At the HSE06 level, a Be dopant on a Si site adjacent to a H interstitial defect in 4H-SiC (4H polytype, charge 0, spin 1/2, on the quasi-cubic site of Si, about C1 symmetry, nucleus: Si with 4 C at 1.87 to 1.92 Å, 1.87 Å from the atom with the most spin) shows a Voronoi spin population of the atom of 0.003 electrons, a net s-electron spin within the atom's projector augmented-wave sphere of -0.003 electrons, a p-projected spin magnetization within the atom's PAW sphere of -0.001 electrons and a N_d↑ − N_d↓ in the atom's PAW sphere of 0.008 electrons.

At the HSE06 level, an Al dopant on a Hf site adjacent to a F dopant on an O site in polar orthorhombic HfO2 (Pca2_1) (charge +1, spin 1/2, on the O site with 3 Hf at a mean 2.10 Å, about C1 symmetry, nucleus: Hf with 7 O at 2.08 to 2.24 Å, 3.6 Å from the atom with the most spin) (remark: a lower, rearranged state exists; the electron may be partly the host's own) shows a Voronoi spin population of the atom of -0.002 electrons and a N_d↑ − N_d↓ in the atom's PAW sphere of -0.002 electrons.